{"compound": "Nb2CrFe intermetallic", "space_group": "Fm-3m", "method": "HSE06", "Poisson's ratio (Hill average)": 0.290, "longitudinal speed of sound in a polycrystal [km/s]": 6.650, "transverse speed of sound in a polycrystal [km/s]": 3.618, "elastic Debye temperature [K]": 496.2}
{"compound": "Cs3SO4F", "space_group": "P-43m", "method": "PBEsol", "Poisson's ratio (Hill average)": 0.305, "longitudinal speed of sound in a polycrystal [km/s]": 3.199, "transverse speed of sound in a polycrystal [km/s]": 1.695, "elastic Debye temperature [K]": 199.3}